DFT results

| compound | space group | system | functional | remark | A<sub>iso</sub>(¹⁰³Rh) [MHz] | anisotropic ¹⁰³Rh hyperfine constant b (A∥ = a + 2b) [MHz] |
|---|---|---|---|---|---|---|
| monoclinic HfO2 | P21/c | Rh on Hf's site, charge +1, spin 1, about C1 symmetry, nucleus: Rh with 6 O at 1.84 to 2.14 Å, part of the defect and with the most spin | r2SCAN on HSE06 geometries | transition-metal guests' couplings missed their lab check; the orbital term is left out, and may be large | 35.3 | -9.60 |
| β-N<sub>4</sub>Si<sub>3</sub> | P6<sub>3</sub>/m, no. 176 | Rh in an interstitial position (Rh<sub>i</sub>), charge 0, spin 1/2, about C1 symmetry, nucleus: Rh with 4 N at 2.38 to 2.58 Å and 2 Si at 2.52 to 2.72 Å, part of the defect and with the most spin | HSE | transition-metal guests' couplings missed their lab check; the orbital term is left out, and may be large | 85.2 | -21.5 |